Within r²SCAN, monoclinic Mg3VO4 [P2/c, #13] ((100) biaxial strain, ε = -2.4%) (remark: without LO-TO splitting) is found to have a highest zone-center phonon of 621 cm⁻¹.
Within HSE06, LuSc2S3 [P-3m1] is found to have a density of states within about 0.2 eV of the Fermi level of 0.416 states/eV per atom, a shear modulus (Hill average) of 54.22 GPa, a Young's modulus (Hill average) of 139.2 GPa, an elastic constant C11 of 177.9 GPa, an elastic constant C12 of 53.04 GPa and an elastic constant C13 of 87.95 GPa.